DFT results

Within BEEF-vdW, TiNb5Ni6 (Immm) is found to have a N(E) within ~0.4 eV of E$_F$ of 1.021 states/eV per atom.
Within r²SCAN, a neutral Ga-on-Fe antisite in Y3Fe4Ga4 (I-42m) (33-atom cell) is found to have a N(E) within ~0.4 eV of E$_F$ of 0.639 states/eV per atom, a near-E$_F$ spin polarization of -18.03 % and a max. atomic spin moment m$_s$ of 2.646 Bohr magnetons.
Within SevenNet-0 (machine-learned potential), La$_2$Fe$_2$O$_3$S$_2$ (I4/mmm) is found to have a volume per atom of 17 Å³/atom.
A neutral Ti antisite on the Al site (Ti$_{Al}$) in Ti$_3$Cu$_2$Al (P4/mmm) (24 atoms/cell) was studied in AM05, where its N(E) within ~0.4 eV of E$_F$ equals 1.159 states/eV per atom.
An isolated sheet of TiSn$_4$S$_8$Se$_2$ (C2/m) (1-layer-thick film) was studied in PET-OMAD-S+D3(BJ) (machine-learned potential), where its ΔH$_f$ equals -0.6 eV atom⁻¹.
A (11$\bar{2}$0) slab of RbGaSbH (P3m1) (thickness t = 6.5 Å) was studied in HSE06, where its computed band gap E$_g$ equals 1.7 eV.
A (100)-oriented slab of TaNb$_2$W$_2$Mo (~10 Å thick, indexed on the ordered crystal's axes, outermost Mo replaced by Ti) was studied in PBEsol, where its computed band gap E$_g$ equals 0.0 eV.
Within PBEsol, In-site Ge (Ge$_{In}$) (10-fold site) in BaRh$_2$In$_9$ (P6/mmm) (1 of 18 replaced) is found to have a N(E) within ~0.4 eV of E$_F$ of 0.343 states/eV per atom.
A neutral H-site vacancy (V$_{H}$) in KH$_2$N (P2$_1$2$_1$2) (32 atoms/cell) was studied in HLE17, where its total spin moment m$_s$ of the cell equals 1 Bohr magnetons and its max. atomic spin moment m$_s$ equals 0.677 Bohr magnetons.
A neutral Cd-site vacancy (V$_{Cd}$) (site 1 of 2) in MgCd$_2$S$_3$ (P3m1) (supercell size: 24 atoms, reference: pure elements) was studied in PET-OMat-S (machine-learned potential), where its defect formation enthalpy ΔH$_f$ equals 4.0 eV.
Cr-site Zn (Zn$_{Cr}$) (site 1 of 2) in MnCr$_2$TiSe$_6$ (R3) (1 of 6 replaced) was studied in PBEsol, where its total spin moment m$_s$ of the cell equals 0.909 Bohr magnetons and its max. atomic spin moment m$_s$ equals 3.438 Bohr magnetons.
Within r2SCAN-L, potassium substituting for rubidium in RbPO3 (P2_1/c) (1 out of 8) (remark: doubtful: it includes the strain energy of another functional's geometry) is found to have a substitution energy E$_{sub}$ of 0.0 eV.
Zr$_3$Ga$_3$Al (C2/m) was studied in r2SCAN+D3(BJ)-ATM (remark: doubtful: it includes the strain energy of another functional's geometry), where its ΔH$_f$ equals -0.7 eV atom⁻¹.
Tl$_2$LiAgI$_2$Cl$_2$ (Pmm2) was studied in vdW-DF-C09, where its computed band gap E$_g$ equals 1.8 eV.
Within r²SCAN, a (110) slab of Fe$_8$Ga (I4/mmm) (thickness t = 17.9 Å) is found to have a N(E) within ~0.2 eV of E$_F$ of 0.616 states/eV per atom, a near-E$_F$ spin polarization of -50.62 % and a max. atomic spin moment m$_s$ of 2.995 Bohr magnetons.
Within r²SCAN, a (010) slab of IrRhAl$_4$ (C2/m) (thickness t = 3.6 Å) is found to have a specific surface energy of 1.9 J/m2.
C-site Co (Co$_{C}$) in disilver carbonate (P2$_1$/m) (1 of 6 replaced) was studied in r2SCAN+rVV10 (remark: doubtful: it includes the strain energy of another functional's geometry), where its substitution energy E$_{sub}$ equals 3.0 eV.
Hg$_2$Zn$_3$S$_4$Se (Cm) was studied in PET-MAD-S 1.6+D3(BJ) (machine-learned potential), where its volume per atom equals 22 Å³/atom.
A neutral Sr antisite on the Cs site (Sr$_{Cs}$) in Cs$_2$SrMgBi$_2$ (P$\bar{4}$m2) (24 atoms/cell) was studied in PBEsol (remark: doubtful), where its computed widest band gap in the vicinity of the Fermi level equals 0.385 eV.
A neutral Zn-site vacancy (V$_{Zn}$) in ScZnIn$_2$ (Cmcm) (32 atoms/cell) was studied in r²SCAN, where its mean outward NN displacement Δr around the defect equals -0.021 Å and its greatest distance moved by any host atom equals 0.080 Å.
Within HSE06, Sb substituting for Te in Ba2SeTe (R-3m) (1 in 7) is found to have a computed widest band gap in the vicinity of the Fermi level of 1.459 eV, a computed gap between the highest occupied and lowest unoccupied levels of 0.000 eV, a total spin moment m$_s$ of the cell of 1 Bohr magnetons and a max. atomic spin moment m$_s$ of 0.608 Bohr magnetons.
Within PBEsol, a neutral N-site vacancy (V$_{N}$) (site 3 of 3) in In$_6$N$_5$As (Cm) (36 atoms/cell) is found to have a computed widest band gap in the vicinity of the Fermi level of 0.456 eV and a computed gap between the highest occupied and lowest unoccupied levels of 0.000 eV.
Within rVV10, an isolated sheet of ScHfTe$_4$ (P2/m) (1-layer-thick film) is found to have a work function of 5.6 eV.
N-site C (C$_{N}$) (3-fold site) in trizirconium tetranitride (R$\bar{3}$m) (1 of 28 replaced) was studied in LDA (remark: doubtful: it includes the strain energy of another functional's geometry), where its substitution energy E$_{sub}$ equals 4.1 eV.